Calculated properties

Q: What does r2SCAN ΔSCF give for an In atom (with a share of the trapped electrons; neighbours O at 2.09, 2.14 and 2.19 Å; nearest metal Ga at 3.04 Å; 4.76 Å from the defect) at an O vacancy holding one H (charge -1; as H on metal; the missing O was bonded to 1 In and 2 Zn; nearest metals Zn at 1.8 Å, Zn at 2.0 Å, In at 2.1 Å, In at 3.3 Å and Ga at 3.4 Å) in amorphous oxide with a metal composition of In:Ga:Zn = 3:1:2 (remark: not checked against measurements; a learned potential made the glass; it may ionize in a larger cell; metals trap two of the electrons, and in HSE06 such forms are almost never as stable as charge +1; without the cell's charged background, about 0.2 eV higher per unit of positive charge)?
A: The In 3d chemical shift in binding energy, referenced to the average of all In sites in the defect-free film is -0.83 eV.

Q: What does HSE06 ΔSCF on r2SCAN geometries give for an In atom (with a share of the trapped electrons; neighbours O at 2.03, 2.16 and 2.19 Å; nearest metal Zn at 2.69 Å; 1.64 Å from the defect) at an O vacancy with one H 3.5 Å away (charge -1; as H on metal; the missing O was bonded to 2 In and 1 Zn; the metals nearest to the vacant site are In at 1.6 Å, Zn at 1.7 Å, Zn at 1.8 Å, In at 3.6 Å and Zn at 4.0 Å) in amorphous In-Ga-Zn oxide (In:Ga:Zn = 2:1:2) (remark: not checked against measurements; a learned potential made the glass; metals trap two of the electrons, and in HSE06 such forms are almost never as stable as charge +1; without the cell's charged background, about 0.2 eV higher per unit of positive charge)?
A: The In 3d chemical shift in binding energy, referenced to the average of all In sites in the defect-free film is 0.08 eV.

Q: What does LAK ΔSCF on r2SCAN geometries give for an In atom (with a share of the trapped electrons; neighbours O at 2.15, 2.20, 2.33 and 2.57 Å; nearest metal In at 2.88 Å; 3.06 Å from the defect) at interstitial H (charge -1; as a hydroxyl; nearest metals Ga at 2.4 Å, Ga at 2.8 Å, Zn at 2.8 Å, In at 2.9 Å and In at 3.1 Å) in amorphous In-Ga-Zn oxide (In:Ga:Zn = 2:3:1) (remark: not checked against measurements; a learned potential made the glass; it may ionize in a larger cell; metals trap two of the electrons, and in HSE06 such forms are almost never as stable as charge +1; includes a lasting rearrangement of the glass; without the cell's charged background, about 0.2 eV higher per unit of positive charge)?
A: The In 3d chemical shift in binding energy, referenced to the average of all In sites in the defect-free film is -0.65 eV.

Q: What does r2SCAN ΔSCF give for an In atom (neighbours O at 2.13, 2.15, 2.17, 2.19, 2.20 and 2.27 Å; nearest metal Zn at 3.03 Å) in amorphous In-Zn oxide (In:Zn = 1:3) (defect-free, quenched sample 6) (remark: not checked against measurements; a learned potential made the glass)?
A: The In 3d chemical shift in binding energy, referenced to the average of all In sites in the defect-free film is -0.28 eV.